r2SCAN+rVV10 predicts that a surface Al atom (bonded to F and 4 O, and to O of the adsorbate; 1.7 Å below the adsorbate-free surface's top heavy atom) beside intact adsorbed EtOH on amorphous Al2O3 with 7.2 F per nm² (coverage 0.90 per nm²) (remark: one small patch, and a learned potential made the glass; the surface is metastable, as it has a lower form) has an Al-F bond distance of 1.82 Å, a shortest Al–O bond length of 1.84 Å, a length of the longest aluminum–oxygen bond of 2.11 Å and a surface–adsorbate Al–O bond length of 1.91 Å.